Computed values

Crystal; Space group; Case; measured; Functional; Remark; Formation enthalpy [eV]
monoclinic Al4SbPAs2; Pm; neutral phosphorus vacancy, 32-atom cell, from the pure elements; -; SevenNet-l3i5+D3(BJ) (machine-learned potential); -; 3.57
rutile-type IrO2; -; neutral oxygen vacancy, 24-atom cell, Ir-rich; -; PBEsol; -; 2.26
trigonal TaMoSSe3; P3m1; neutral hydrogen interstitial defect, 24-atom cell, from the pure elements; -; SevenNet-l3i5 (machine-learned potential); doubtful: it includes the strain energy of another functional's geometry; 0.15
tetragonal Si2GeSn; P-4m2; neutral germanium-on-silicon antisite, 32-atom cell, from the pure elements; -; SevenNet-l3i5 (machine-learned potential); -; -0.40
FeOCl-type HfNCl; -; neutral chlorine-on-nitrogen antisite, 24-atom cell, from the pure elements; -; LDA; doubtful: it includes the strain energy of another functional's geometry; 2.05
hexagonal WMoSe4; P-6m2; neutral molybdenum-on-selenium antisite (next to 3 W), 24-atom cell, from the pure elements; -; optB88-vdW; doubtful: it includes the strain energy of another functional's geometry; 4.79
monoclinic In2Ga2AlP5; Cm; neutral aluminum-on-phosphorus antisite (next to 4 In), 30-atom cell, from the pure elements; -; PBEsol; doubtful: it includes the strain energy of another functional's geometry; 2.51
Ir; -; neutral lattice vacancy, 36-atom cell, from the pure elements; Ir (Fm-3m): vacancy formation energy = 1.97 eV; LDA; doubtful: it includes the strain energy of another functional's geometry; 2.78
hexagonal RuPt; P-6m2; neutral nitrogen interstitial defect, 36-atom cell, Pt-rich; -; LDA; doubtful: it includes the strain energy of another functional's geometry; -0.31
trigonal YGaAl2N4; P3m1; neutral oxygen interstitial defect, 32-atom cell, from the pure elements; -; PBE; -; -0.68
ferroelectric orthorhombic ZrO2; -; neutral interstitial oxygen, 24-atom cell, Zr-rich; -; MACE-MPA-0 (machine-learned potential); -; 7.06
zinc-blende InN; -; neutral copper interstitial defect, 32-atom cell, In-rich; -; PBEsol; doubtful; 2.31
trigonal Hf2TiC3; P-3m1; neutral titanium vacancy, 24-atom cell, from the pure elements; -; PET-OMAD-S (machine-learned potential); -; 9.38
trigonal WMoS3Se; P3m1; neutral sulfur vacancy (site 3 of 6), 36-atom cell, from the pure elements; -; LDA; doubtful: it includes the strain energy of another functional's geometry; 3.80
2H-MoS2; P63/mmc; neutral interstitial sulfur, 24-atom cell, Mo-rich; -; LDA; doubtful: it includes the strain energy of another functional's geometry; 4.03
monoclinic Ga2Al2GeO8; C2/m; neutral oxygen vacancy (next to 1 Ga and 2 Ge), 26-atom cell, from the pure elements; -; LDA; doubtful: it includes the strain energy of another functional's geometry; 4.75
monoclinic Be4HfTi3Si4; P2/m; neutral titanium vacancy (site 3 of 3), 24-atom cell, from the pure elements; -; MACE-MPA-0 (machine-learned potential); -; 2.97
calcite CaCO3; R-3c; neutral calcium vacancy, 40-atom cell, from the pure elements; -; WC; doubtful: it includes the strain energy of another functional's geometry; 10.34
CsLaS2; R-3m; neutral Cs vacancy, under +2% of biaxial strain in the (0001) plane (on the ordered crystal's own axes), 28-atom cell, from the pure elements; -; PBEsol; -; 3.51
orthorhombic KMgP; Cmme; neutral hydrogen interstitial defect, under -4.5% of biaxial strain in the (110) plane (on the ordered crystal's own axes), 24-atom cell, from the pure elements; -; r²SCAN; doubtful: it includes the strain energy of another functional's geometry; 1.65
trigonal In2GaAs2Sb; P3m1; neutral indium vacancy (next to 4 As), 24-atom cell, from the pure elements; -; PBE+D3(BJ); -; 2.65
tetragonal KMgBi; P4/nmm; neutral magnesium vacancy, 24-atom cell, from the pure elements; -; MACE-MPA-0 (machine-learned potential); -; 1.72
defect chalcopyrite ZnGa2Te4; -; neutral tellurium-on-zinc antisite, 35-atom cell, from the pure elements; -; PBE; -; 2.28
NbZrO4; P-4m2; neutral Nb interstitial, under -2.4% of biaxial strain in the (001) plane, 24-atom cell, from the pure elements; -; MACE-MPA-0 (machine-learned potential); -; 5.81